DFT-r2SCAN run on NiGe14Si17 [Pm] finished: ωp = 1.33 eV, rms band velocity at the Fermi level = 4.64 ×10⁵ m/s, ρλ = 150 ×10⁻¹⁶ Ω m², smallest intraband plasma frequency = 0.10 eV, largest principal plasma frequency = 2.15 eV, ρλ product along the best axis = 57.8 ×10⁻¹⁶ Ω m²
DFT-r2SCAN run on HfIr3Ga2 [P4/mmm] finished: ωp = 5.64 eV, rms band velocity at the Fermi level = 9.11 ×10⁵ m/s, ρλ = 14.8 ×10⁻¹⁶ Ω m², smallest intraband plasma frequency = 5.54 eV, largest principal plasma frequency = 5.83 eV, ρλ product along the best axis = 14.3 ×10⁻¹⁶ Ω m²
DFT-r2SCAN run on LaZrIr2Zn [I-4m2] finished: ωp = 3.48 eV, rms band velocity at the Fermi level = 4.41 ×10⁵ m/s, ρλ = 19.1 ×10⁻¹⁶ Ω m², smallest intraband plasma frequency = 3.41 eV, largest principal plasma frequency = 3.62 eV, ρλ product along the best axis = 17.7 ×10⁻¹⁶ Ω m²
DFT-r2SCAN run on Sc2Al3Ge [R-3m] finished: ωp = 3.04 eV, rms band velocity at the Fermi level = 4.55 ×10⁵ m/s, ρλ = 24.9 ×10⁻¹⁶ Ω m², smallest intraband plasma frequency = 2.87 eV, largest principal plasma frequency = 3.11 eV, ρλ product along the best axis = 23.6 ×10⁻¹⁶ Ω m²
DFT-r2SCAN run on ScCuBi2 [P4/nmm] finished: ωp = 4.89 eV, rms band velocity at the Fermi level = 8.44 ×10⁵ m/s, ρλ = 18.9 ×10⁻¹⁶ Ω m², smallest intraband plasma frequency = 3.23 eV, largest principal plasma frequency = 5.54 eV, ρλ product along the best axis = 15.7 ×10⁻¹⁶ Ω m²
r²SCAN+U run on Rb2CeNb2O7 [Cmcm] finished: ωp = 2.22 eV, rms band velocity at the Fermi level = 4.92 ×10⁵ m/s, ρλ = 49.2 ×10⁻¹⁶ Ω m², smallest intraband plasma frequency = 0.03 eV, largest principal plasma frequency = 2.76 eV, ρλ product along the best axis = 32.0 ×10⁻¹⁶ Ω m²
DFT-r2SCAN run on La3ScMg2 [Cmmm] finished: ωp = 2.40 eV, rms band velocity at the Fermi level = 2.38 ×10⁵ m/s, ρλ = 21.8 ×10⁻¹⁶ Ω m², smallest intraband plasma frequency = 2.30 eV, largest principal plasma frequency = 2.49 eV, ρλ product along the best axis = 19.7 ×10⁻¹⁶ Ω m²
DFT-r2SCAN run on Cu5AgAu4 [Pmmm] finished: ωp = 7.96 eV, rms band velocity at the Fermi level = 11.2 ×10⁵ m/s, ρλ = 8.98 ×10⁻¹⁶ Ω m², smallest intraband plasma frequency = 7.82 eV, largest principal plasma frequency = 8.04 eV, ρλ product along the best axis = 8.42 ×10⁻¹⁶ Ω m²
DFT-r2SCAN run on Rh5AgGa4 [P4/mmm] finished: ωp = 4.28 eV, rms band velocity at the Fermi level = 5.75 ×10⁵ m/s, ρλ = 18.1 ×10⁻¹⁶ Ω m², smallest intraband plasma frequency = 3.20 eV, largest principal plasma frequency = 4.72 eV, ρλ product along the best axis = 14.9 ×10⁻¹⁶ Ω m²
r²SCAN+rVV10 run on Na3LiU2Se6 [C2/m] finished: ωp = 0.43 eV, rms band velocity at the Fermi level = 1.12 ×10⁵ m/s, ρλ = 314 ×10⁻¹⁶ Ω m², smallest intraband plasma frequency = 0.11 eV, largest principal plasma frequency = 0.65 eV, ρλ product along the best axis = 148 ×10⁻¹⁶ Ω m²
DFT-r2SCAN run on HfTiZn4 [Pmmm] finished: ωp = 3.68 eV, rms band velocity at the Fermi level = 3.54 ×10⁵ m/s, ρλ = 13.6 ×10⁻¹⁶ Ω m², smallest intraband plasma frequency = 2.47 eV, largest principal plasma frequency = 5.31 eV, ρλ product along the best axis = 6.75 ×10⁻¹⁶ Ω m²
DFT-r2SCAN run on MoCrNi14 [P4/mmm] finished: ωp = 3.15 eV, rms band velocity at the Fermi level = 1.85 ×10⁵ m/s, ρλ = 11.9 ×10⁻¹⁶ Ω m², smallest intraband plasma frequency = 2.30 eV, largest principal plasma frequency = 3.49 eV, ρλ product along the best axis = 10.2 ×10⁻¹⁶ Ω m²
DFT-r2SCAN run on Ti4GeSi3 [P2_1/m] finished: ωp = 2.25 eV, rms band velocity at the Fermi level = 3.54 ×10⁵ m/s, ρλ = 35.8 ×10⁻¹⁶ Ω m², smallest intraband plasma frequency = 2.20 eV, largest principal plasma frequency = 2.28 eV, ρλ product along the best axis = 34.0 ×10⁻¹⁶ Ω m²
DFT-r2SCAN run on NiPd4In5 [P4/mmm] finished: ωp = 7.24 eV, rms band velocity at the Fermi level = 10.2 ×10⁵ m/s, ρλ = 9.67 ×10⁻¹⁶ Ω m², smallest intraband plasma frequency = 6.86 eV, largest principal plasma frequency = 7.42 eV, ρλ product along the best axis = 9.13 ×10⁻¹⁶ Ω m²
DFT-r2SCAN run on Mg2Co2Ga [Immm] finished: ωp = 4.15 eV, rms band velocity at the Fermi level = 5.06 ×10⁵ m/s, ρλ = 16.4 ×10⁻¹⁶ Ω m², smallest intraband plasma frequency = 2.27 eV, largest principal plasma frequency = 6.04 eV, ρλ product along the best axis = 9.00 ×10⁻¹⁶ Ω m²
r²SCAN+rVV10 run on Ba3GaO [Pm-3m] finished: ωp = 2.92 eV, rms band velocity at the Fermi level = 3.91 ×10⁵ m/s, ρλ = 24.2 ×10⁻¹⁶ Ω m², charge-current spin polarization Pj = -51 %